{"formula": "Ti4MnPt5", "sg": "Pmmm, orthorhombic", "xc": "DFT (r2SCAN)", "states at Fermi level with spin-orbit coupling [per eV per atom]": 0.61, "cohesive energy with spin-orbit coupling [eV/atom]": 5.68}
{"formula": "NiInCr4S8", "sg": "F-43m", "xc": "DFT (r2SCAN)", "largest spin moment within a sphere [μB]": 2.73}